Simulation summary

dielectric-dependent range-separated hybrid r2SCAN predicts that the Bi adatom defect in free-standing monolayer InSe (remark: the defect holds the carrier little better than the perfect sheet does; such values missed their lab check) has an ε(2+/+) − Ev of 0.14 eV, an Ec − ε(2+/+) of 3.04 eV and a (+2/+1) transition level referenced to vacuum of -6.80 eV.

r2SCAN with HSE06 band edges + a hydrogenic model with r2SCAN's band mass predicts that Ge on In's site in InAl7N8 (space group Cm) (an ordered alloy) (remark: the host's gap may be too narrow; this method missed its lab check) has an ε(+/0) − Ev of 4.48 eV and an Ec − ε(+/0) of 0.05 eV.

r2SCAN+rVV10 with spin–orbit coupling gives Zr interstitial within a freestanding 1T-ZrSe2 monolayer (remark: a shallow level, mostly set by the cell's size; depends on the cell's size; such values missed their lab check) an ε(2+/+) − Ev of 0.30 eV, an Ec − ε(2+/+) of 0.39 eV and a (+2/+1) transition level referenced to vacuum of -5.53 eV.

r2SCAN with HSE06 band edges predicts that an Al-for-Hf substitution in o-hafnium dioxide (space group Pca2_1, #29) (remark: the host's gap may be too narrow; the carriers probably lie mostly on the host's atoms; this method missed its lab check) has an ε(+/-) − Ev of 1.11 eV and an Ec − ε(+/-) of 4.97 eV.

r2SCAN with HSE06 band edges + a polaron self-interaction correction gives a Pb-for-Ta substitution in B-tantalum(V) oxide (remark: spin-orbit coupling matters here, and is left out; a charge may not be stable; the host's gap is unsure; the carriers probably lie mostly on the host's atoms; this method missed its lab check) an ε(0/-) − Ev of 0.96 eV and an Ec − ε(0/-) of 3.78 eV.

r2SCAN predicts that the O-site N dopant in amorphous InGaZnO (In/Ga/Zn = 4/2/3) (O site, d(In–O) = 2.07, 2.10, 2.17 Å in the defect-free cell) (remark: a learned potential made the glass; not checked against measurements, and a related check on crystals missed; one site in one model) has an ε(+/-) − Ev of 0.79 eV.

r2SCAN+rVV10 with spin–orbit coupling gives free-standing 1T-SnS2 ML with NH in place of one S atom (remark: such values missed their lab check) an ε(2+/0) − Ev of -0.38 eV, an Ec − ε(2+/0) of 2.33 eV and a (+2/0) transition level referenced to vacuum of -7.49 eV.

DD-r2SCAN predicts that a defect pair of a C vacancy and a substitutional As atom in cubic carbon (space group Fd-3m, #227) (ground-state configuration in each charge state) has an ε(+/0) − Ev of 0.68 eV, a pressure dependence of the (+1/0) level above EV, d(ET − EV)/dP of -2 meV/GPa and a linear pressure coefficient of E_CBM − ε(+1/0) of 7 meV/GPa.

r2SCAN with HSE06 band edges gives Sb on Te's site in α-TeO2 (space group P41212) (remark: the host's gap may be too narrow; this method missed its lab check) an ε(+/-) − Ev of 1.23 eV and an Ec − ε(+/-) of 2.94 eV.

HSE06 gives the Pd interstitial in orthorhombic disilicon dinitride oxide (space group Cmc2_1, #36) (remark: a lower state may be missing; less sure for a partly filled d or f shell; the host's gap may be too narrow; this method missed its lab check) an ε(2+/+) − Ev of 0.47 eV, an Ec − ε(2+/+) of 6.13 eV, an ε(+/0) − Ev of 2.51 eV, an Ec − ε(+/0) of 4.09 eV, an ε(0/2-) − Ev of 5.32 eV and an Ec − ε(0/2-) of 1.27 eV.

dielectric-dependent range-separated hybrid r2SCAN gives Si on an inner site of N in free-standing monolayer MoSi2N4 (remark: the same atoms are lower as another defect; such values missed their lab check) an ε(0/-) − Ev of 0.97 eV, an Ec − ε(0/-) of 1.88 eV and a (0/-1) transition level referenced to vacuum of -5.05 eV.

r2SCAN+rVV10 gives Sn_Se point defect in unsupported puckered 2D SnSe (remark: such values missed their lab check) an ε(0/-) − Ev of 0.83 eV, an Ec − ε(0/-) of 0.56 eV, a (0/-1) transition level referenced to vacuum of -3.82 eV, an ε(-/2-) − Ev of 1.22 eV, an Ec − ε(-/2-) of 0.16 eV and a (-1/-2) transition level referenced to vacuum of -3.43 eV.

r2SCAN with HSE06 band edges predicts that B on O's site in rhombohedral BaTiO3 (space group R3m) (remark: not converged with the cell's size; a charge may not be stable; the carriers may be the host's own; the host's gap is unsure) has an ε(2-/3-) − Ev of 3.66 eV and an Ec − ε(2-/3-) of 0.29 eV.

HSE06 predicts that a Pd-for-Ga substitution in gallium(III) nitride (ground-state configuration in each charge state) (remark: not checked against measurements) has an ε(+/0) − Ev of 0.57 eV, a pressure dependence of the (+1/0) level above EV, d(ET − EV)/dP of 3 meV/GPa and a linear pressure coefficient of E_CBM − ε(+1/0) of 35 meV/GPa.

DD-r2SCAN gives the F interstitial in monoclinic zirconium oxide (space group P2_1/c, #14) (total spin moment of 1 μB in the 0 charge state and 0 μB in the -1 charge state, with a metastable structure in the 0 charge state) an ε(0/-) − Ev of 1.64 eV and an Ec − ε(0/-) of 4.37 eV.

r2SCAN with HSE06 band edges gives a Si-for-P substitution in gallium(III) phosphide (remark: this method missed its lab check) an ε(0/-) − Ev of 0.21 eV and an Ec − ε(0/-) of 2.05 eV. In the lab, GaP (F-43m) shows a defect level above the valence band of 0.21 eV (for Si, acceptor). In the lab, GaP (zincblende, F-43m) shows a defect level above the valence band of 0.203 eV (for Si, acceptor).

HSE06 gives Y on Si's site in 4H-SiC (space group P63mc) (in its lowest form at each charge) (remark: not checked against measurements) an ε(0/-) − Ev of 0.80 eV, a pressure dependence of the (0/-1) level above EV, d(ET − EV)/dP of 6 meV/GPa and a linear pressure coefficient of E_CBM − ε(0/-1) of -4 meV/GPa.

r2SCAN gives a defect pair of a vacant O site and a N-for-O substitution in rutile stannic oxide (ground-state configuration in each charge state) (remark: not checked against measurements) an ε(2+/+) − Ev of 0.59 eV, a pressure dependence of the (+2/+1) level above EV, d(ET − EV)/dP of -4 meV/GPa and a linear pressure coefficient of E_CBM − ε(+2/+1) of 58 meV/GPa.

DD-RSH-CAM + a hydrogenic model with r2SCAN's band mass predicts that a Sc-for-Zn substitution in zinc(II) oxide (remark: less sure for a partly filled d or f shell; the host's gap may be too wide; this method missed its lab check) has an ε(+/0) − Ev of 3.91 eV and an Ec − ε(+/0) of 0.03 eV.

r2SCAN with HSE06 band edges gives a C-for-N substitution in aluminium nitride (remark: a charge may not be stable; an unsure finite-size correction; the host's gap may be too narrow; this method missed its lab check) an ε(5+/+) − Ev of 0.12 eV and an Ec − ε(5+/+) of 5.48 eV.

rev-vdW-DF2 predicts that tungsten atom replacing zirconium in a free-standing 1T-ZrS2 monolayer (remark: such values missed their lab check) has an ε(0/-) − Ev of 0.96 eV, an Ec − ε(0/-) of 0.18 eV and a (0/-1) transition level referenced to vacuum of -5.63 eV.

DD-RSH-CAM predicts that interstitial Ar in hexagonal La2O3 (space group P-3m1) (remark: the carriers may be the host's own; a lower state may be missing; the guest may have taken a host atom's site; r2SCAN misplaces the host's 4f levels; the host's gap may be too wide; this method missed its lab check) has an ε(2+/0) − Ev of 2.16 eV and an Ec − ε(2+/0) of 4.12 eV.

r2SCAN+rVV10 predicts that substitutional Cl on the O site in freestanding BiOCl monolayer (remark: the same atoms are lower as another defect; such values missed their lab check) has an ε(+/0) − Ev of 2.77 eV, an Ec − ε(+/0) of 0.42 eV, a (+1/0) transition level referenced to vacuum of -4.94 eV, an ε(0/-) − Ev of 3.25 eV, an Ec − ε(0/-) of -0.05 eV and a (0/-1) transition level referenced to vacuum of -4.46 eV.

r2SCAN with HSE06 band edges predicts that Ga on Al's site in Al7BN8 (space group Cm) (an ordered alloy, on the 4b site with 4 N neighbours at a mean 1.90 Å) (remark: a charge may not be stable; the host's gap may be too narrow) has an ε(2+/+) − Ev of 0.65 eV, an Ec − ε(2+/+) of 4.44 eV, an ε(+/0) − Ev of 0.72 eV and an Ec − ε(+/0) of 4.36 eV.

PBEsol on r2SCAN geometries predicts that a single Ru interstitial in amorphous SiO2 containing one OH group for every six Si atoms (ground-state site in each structural model, averaged over models) (remark: not checked against measurements; the glass is a bond-switching model; inside a band) has an ε(3+/2+) − Ev of -0.12 eV.

r2SCAN+rVV10 gives the cross-layer V_Te–Mo_Te complex in freestanding single-layer 2H-MoTe2 (remark: such values missed their lab check) an ε(0/-) − Ev of 0.92 eV, an Ec − ε(0/-) of 0.26 eV, a (0/-1) transition level referenced to vacuum of -4.16 eV, an ε(-/2-) − Ev of 1.34 eV, an Ec − ε(-/2-) of -0.17 eV and a (-1/-2) transition level referenced to vacuum of -3.73 eV.

HSE06 predicts that a defect pair of the H interstitial and a Ge-for-Al substitution in sapphire (aluminium oxide) (ground-state configuration in each charge state) (remark: not checked against measurements) has an ε(-/2-) − Ev of 6.05 eV, a pressure dependence of the (-1/-2) level above EV, d(ET − EV)/dP of 40 meV/GPa and a linear pressure coefficient of E_CBM − ε(-1/-2) of 11 meV/GPa.

HSE06 predicts that O interstitial in amorphous In-Zn-O (In:Zn = 5:1) (at a site where it rests at charge 0 as a peroxide ion, with O bonded to Zn at 2.05 Å, In at 2.30 Å, In at 2.37 Å, and O bonded to In at 2.12 Å, In at 2.23 Å, In at 2.39 Å) (remark: a learned potential made the glass; not checked against measurements, and a related check on crystals missed; one site in one model) has an ε(0/2-) − Ev of 1.38 eV.

r2SCAN+rVV10 with HSE06 band edges gives the C interstitial in 2H-tungsten disulphide (space group P6_3/mmc, #194) (remark: a lower state may be missing) an ε(0/-) − Ev of 0.64 eV, an Ec − ε(0/-) of 0.94 eV, an ε(-/2-) − Ev of 1.17 eV and an Ec − ε(-/2-) of 0.41 eV.

HSE06 predicts that F on O's site next to a vacancy of O in rutile GeO2 (space group P42/mnm) (in its lowest form at each charge) (remark: not checked against measurements) has an ε(+/0) − Ev of 3.73 eV, a pressure dependence of the (+1/0) level above EV, d(ET − EV)/dP of 36 meV/GPa and a linear pressure coefficient of E_CBM − ε(+1/0) of 17 meV/GPa.

HSE06 predicts that interstitial O in amorphous In-Ga-Zn oxide (In:Ga:Zn = 2:1:3) (at a site where it rests at charge 0 as a peroxide ion, with O bonded to Ga at 1.91 Å, In at 2.38 Å, and O bonded to Zn at 2.01 Å, Zn at 2.02 Å, Zn at 2.15 Å) (remark: a learned potential made the glass; not checked against measurements, and a related check on crystals missed; one site in one model; includes a lasting rearrangement of the glass) has an ε(0/2-) − Ev of 1.33 eV.

r2SCAN+rVV10 on r2SCAN geometries gives antimony interstitial in amorphous Al2O3 (ground-state site in each structural model, averaged over models) (remark: not checked against measurements; a learned potential made the glass) an ε(3+/+) − Ev of 1.74 eV, an ε(+/0) − Ev of 2.78 eV and an ε(0/-) − Ev of 2.88 eV.